When Cs3La3ZrSe8 in R-3m is calculated with r2SCAN + spin-orbit coupling, the magnitude of the valence-band spin splitting is 0.00 meV, the α (VB spin splitting) is 0.00 eV Å, the spin-orbit-induced spin splitting in the conduction band is 0.00 meV and the k-linear conduction-band spin-splitting coefficient is 0.00 eV Å.
We ran r2SCAN on La₂RuB₁₀ in Pbam and found that its CIELAB lightness is 68, its a* (CIELAB colour) is 1, its b* value is 1 and its colour coordinate C* (CIELAB) is 1.
We ran r2SCAN + spin-orbit coupling on C₄H₈Cl₃MnN in Cmc2₁ and found that its magnetocrystalline anisotropy K is 0.0062 MJ/m³ and its E_MAE is 0.0076 meV per magnetic atom.
We ran r2SCAN on Mg5Pt6Au in Immm and found that its width of the hyperbolic region is 0.00 eV and its mean imaginary part of the interband dielectric function from 800 to 2500 nm is 28.
We ran r2SCAN on Sc3AuAl3Ge2 in P-62m and found that its ε2 at 3 eV excluding the intraband (Drude) term is 14 and its ε2 at 5 eV excluding the intraband (Drude) term is 8.9.
When YCo2Sb2 in I4/mmm is calculated with r2SCAN, the cell volume per atom is 19.3 Å3/atom.
We ran r2SCAN on Hf₂ZrCo in Pnma and found that its spectral reflectance R(λ) at 450 nm is 55 %, its spectral reflectance R(λ) at 550 nm is 55 %, its spectral reflectance R(λ) at 633 nm is 56 % and its spectral reflectance R(λ) at 650 nm is 57 %.
We ran r2SCAN+rVV10 on Cd(SH)₂ in P1̄ and found that its mean Bader basin volume V_Bader of Cd is 21.1 Å³, its mean Bader basin volume V_Bader of H is 6.4 Å³ and its mean Bader basin volume V_Bader of S is 28.9 Å³.
When CoRuGaSi in F4̄3m is calculated with r2SCAN, the unscreened intraband plasma energy is 4.56 eV, the energy of the lowest plasmon mode is 20.95 eV, the solar absorptance αs (opaque) is 47 %, the luminous transmittance T_lum for a 10 nm thin film is 27 % and the mean imaginary part of the interband dielectric function from 800 to 2500 nm is 25.
When TiTaSnC in P6̄m2 is calculated with r2SCAN, the ε2 at 0.5 eV excluding the intraband (Drude) term is 49, the ε2 at 0.75 eV excluding the intraband (Drude) term is 48, the ε2 at 1 eV excluding the intraband (Drude) term is 38, the ε2 at 1.25 eV excluding the intraband (Drude) term is 21, the ε2 at 1.5 eV excluding the intraband (Drude) term is 17 and the ε2 at 2 eV excluding the intraband (Drude) term is 14.
We ran r2SCAN on RhPd₄Pt₅ in P4/mmm (remark: metallic, and in good metals electrons carry most of the heat) and found that its Pugh's ductility index (B/G) is 3.15, its longitudinal sound velocity vL is 4.40 km s⁻¹, its transverse acoustic velocity is 2.08 km s⁻¹, its vm is 2.34 km s⁻¹, its TD is 282 K and its minimum lattice thermal conductivity is 0.78 W m⁻¹ K⁻¹.
We ran r2SCAN on TiAuZn in P-6m2 and found that its ε2 at 0.5 eV excluding the intraband (Drude) term is 56, its ε2 at 0.75 eV excluding the intraband (Drude) term is 32, its ε2 at 1 eV excluding the intraband (Drude) term is 31, its ε2 at 1.25 eV excluding the intraband (Drude) term is 34, its ε2 at 1.5 eV excluding the intraband (Drude) term is 29 and its ε2 at 2 eV excluding the intraband (Drude) term is 21.
When RaAcAgS3 in C2/m is calculated with r2SCAN+rVV10 shifted to the HSE06 gap, the refractive index (589 nm, nearly ⊥ bc plane) is 2.44, the refractive index at 4° from [001] at a wavelength of 589 nm is 2.51 and the index of refraction along b at a wavelength of 589 nm is 2.54.
When YMgPt in P-62m is calculated with r2SCAN, the shortest Mg–Pt bond length is 2.72 Å and the shortest Y–Pt bond length is 3.01 Å.
When AgCd2GaSe2S2 in Cm is calculated with r2SCAN + spin-orbit coupling, the magnitude of the valence-band spin splitting is 0.00 meV, the α (VB spin splitting) is 0.26 eV Å, the spin-orbit-induced spin splitting in the conduction band is 0.00 meV and the k-linear conduction-band spin-splitting coefficient is 0.15 eV Å.
We ran r2SCAN on Zr₃TlIn₂ in P4/mmm and found that its unscreened intraband plasma energy is 4.94 eV, its minimum unscreened plasma energy over polarizations is 3.27 eV, its energy of the lowest plasmon mode is 14.30 eV, its solar absorptance αs (opaque) is 47 %, its luminous transmittance T_lum for a 10 nm thin film is 28 % and its width of the hyperbolic region is 0.00 eV.
We ran r2SCAN on Ti₂Ru₅B₄ in Pbam and found that its number of electrons in occupied 3d states per Ti atom is 2.7, its occupied Ti 3d band centre relative to EF is -2.81 eV, its number of electrons in occupied 4d states per Ru atom is 7.2, its occupied Ru 4d band centre relative to EF is -3.80 eV, its number of electrons in occupied 2p states per B atom is 2.4 and its occupied B 2p band centre relative to EF is -5.17 eV.
When Sr2CdPuO6 in P21/c is calculated with HSE06, the theoretical bandgap is 2.66 eV.
When K₂Na₂W₃MoO₁₂ in Amm2 is calculated with HSE06, the largest sphere-integrated Mo moment magnitude is 0.86 μB and the largest sphere-integrated W moment magnitude is 0.12 μB.
When La₂MgHf in P4/mmm is calculated with r2SCAN, the spectral reflectance R(λ) at 450 nm is 61 %, the spectral reflectance R(λ) at 550 nm is 68 %, the spectral reflectance R(λ) at 633 nm is 71 % and the spectral reflectance R(λ) at 650 nm is 71 %.
When Cs2Zn(N3)4 in Pca21 is calculated with r2SCAN, the closest N–N contact distance is 1.15 Å, the shortest Zn–N bond length is 1.98 Å and the shortest Cs–N bond length is 3.17 Å.
When Zr₃Ta₂Ga₃ in P6₃/mcm is calculated with r2SCAN (remark: metallic, and in good metals electrons carry most of the heat), the Pugh's ductility index (B/G) is 1.58, the longitudinal sound velocity vL is 5.34 km s⁻¹, the transverse acoustic velocity is 3.13 km s⁻¹, the vm is 3.47 km s⁻¹, the TD is 389 K and the minimum lattice thermal conductivity is 0.91 W m⁻¹ K⁻¹.
We ran r2SCAN+rVV10 on BiRh₂Te₂ in P6₃/mmc and found that its bulk resistivity times mean free path along the axis where the product is largest is 36.6 ×10⁻¹⁶ Ω m².
When Mg₃Pd₇ in C2/m is calculated with r2SCAN, the Drude plasma energy ħΩ_p is 4.34 eV, the Fermi velocity vF (rms) is 4.14 ×10⁵ m/s, the resistivity–mean free path product (ρλ) is 13.8 ×10⁻¹⁶ Ω m², the smallest intraband plasma frequency is 3.43 eV, the highest plasma frequency ωp in any direction is 4.90 eV and the electrical resistivity times electron mean free path (ρ·λ) for transport along the best axis is 11.1 ×10⁻¹⁶ Ω m².